{"formula": "monoclinic hafnium oxide", "case": "N–Sn complex (N_O–Sn_Hf), charge +2, spin 1/2, on the O site with 3 Hf at a mean 2.08 Å, about C1 symmetry, nucleus: Hf with 7 O at 2.05 to 2.26 Å, 3.06 Å from the atom with the most spin", "xc": "HSE", "remark": "the isotropic part lacks core polarization", "A_iso(¹⁷⁷Hf) [MHz]": 16.3, "dipolar ¹⁷⁷Hf hyperfine coupling constant T (A∥ = a_iso + 2T) [MHz]": 1.51}
{"formula": "beta-Ga2O3", "sg": "C2/m", "case": "Ti on Ga's site next to interstitial O, charge 0, spin 1/2, on the Ga site with 6 O at a mean 2.00 Å, about C1 symmetry, nucleus: O with 2 Ga at 1.88 to 1.94 Å, 1 Ti at 1.95 Å and 1 O at 1.97 Å, 1.97 Å from the atom with the most spin", "xc": "HSE", "remark": "this charge is never the stable one", "spin-up minus spin-down p occupation in the atom's PAW sphere [electrons]": 0.277}